K$_{3}$USb$_{2}$Se$_{6}$ (space group C2/m) by r²SCAN+rVV10 shifted to the HSE06 gap -> RI at 589 nm (vibration direction 53° from a) 2.75, index of refraction at 589 nm for light polarized 30° from the c-axis 2.77, n (λ = 589 nm, E at 35° to b) 2.89
PaS$_{3}$ (space group P2$_{1}$/m) by HSE06 -> computed E$_{g}$ 1.9 eV
SrMgNi$_{4}$ (space group F$\bar{4}$3m) by r2SCAN -> site-averaged Ni spin moment (incl. induced contributions) 0.36 μ_B
BaMgF6 (space group C2/m) by r2SCAN -> C$_{11}$ 102 GPa, C$_{12}$ 21.0 GPa, C$_{13}$ 61.6 GPa, C$_{22}$ 87.6 GPa, C$_{23}$ 29.0 GPa, C$_{33}$ 106 GPa